Calculated properties

formula & space group & case & functional & remark & E_form [eV/atom] \\
\hline
Sn3Ta3C4Ge2 & P3m1 & - & MACE-MPA-0 (machine-learned potential) & doubtful: it includes the strain energy of another functional's geometry & 0.44 \\
HfSnSSe3 & P3m1 & - & r2SCAN+rVV10 & - & -1.03 \\
Pb2Ir2O5 & P4/mmm & - & MACE-MPA-0 (machine-learned potential) & - & -0.73 \\
Mo6NiSe8 & R-3 & - & LDA & doubtful: it includes the strain energy of another functional's geometry & -0.40 \\
Ti2MoN3 & I4/mmm & - & GGA-PBEsol & - & -1.41 \\
lithium aluminum selenide & Pna21 & - & LDA & - & -1.13 \\
Au4PbSnP4 & Amm2 & - & r²SCAN & doubtful: it includes the strain energy of another functional's geometry & -0.16 \\
Sn2GeC & I212121 & - & PET-OMat-S (machine-learned potential) & - & 0.57 \\
Cs2LiSbBr6 & P4/mmm & - & SevenNet-0 (machine-learned potential) & - & -1.39 \\
Sc2Cd2CP2 & P-6m2 & - & PET-OMAD-S (machine-learned potential) & - & -0.33 \\
InGa3Al2N6 & P3m1 & - & PBE+D3(BJ) & doubtful: it includes the strain energy of another functional's geometry & -0.75 \\
LaPb2TaO6 & Pmm2 & - & r²SCAN & - & -2.44 \\
Ru2WVO8 & Cmmm & - & GGA-PBEsol & - & -1.69 \\
Hg2AsBr & R3m & - & LDA & - & -0.18 \\
GaAlN2 & P3m1 & P3m1 order with 12% unlike pairs & PBEsol+D3 & doubtful: it includes the strain energy of another functional's geometry & -1.03 \\
vanadium disulfide & - & sheet & GGA-PBE & - & -0.90 \\
SnSi4C3Ge2 & R3m & - & rev-vdW-DF2 & - & 0.10 \\
LuTaO4 & Cmmm & - & GGA-PBE & - & -3.19 \\
Hf2WSiO8 & I-4m2 & - & RPBE & doubtful: it includes the strain energy of another functional's geometry & -2.41 \\
γ-tin nitride & - & - & RPBE & doubtful: it includes the strain energy of another functional's geometry & 0.41 \\
zinc metastannate & R3c & - & LDA & doubtful: it includes the strain energy of another functional's geometry & -1.84 \\
Nb4CN3 & P-3m1 & - & LDA & doubtful: it includes the strain energy of another functional's geometry & -1.24 \\
Sb2Ga3AlP6 & P1 & - & GGA-PBE & - & -0.16 \\
Hf3W3Al2C4 & P-3m1 & - & LDA & doubtful: it includes the strain energy of another functional's geometry & -0.48 \\